Task: estimate the r2SCAN meta-GGA result for AlN (space group P63mc) (wurtzite phase, tensile loading in the [2-1-10] direction under 8 GPa constant confining pressure, remaining stresses relaxed, stress and strain measured from the hydrostatically compressed state).
Answer: separation of the aluminum–nitrogen neighbours most extended by the load at 0% applied tensile strain 1.865 Å, separation of the aluminum–nitrogen neighbours most extended by the load at 1% applied tensile strain 1.870 Å, separation of the aluminum–nitrogen neighbours most extended by the load at 2.5% applied tensile strain 1.877 Å, separation of the aluminum–nitrogen neighbours most extended by the load at 5% applied tensile strain 1.890 Å, separation of the aluminum–nitrogen neighbours most extended by the load at 7.5% applied tensile strain 1.903 Å and separation of the aluminum–nitrogen neighbours most extended by the load at 10% applied tensile strain 1.917 Å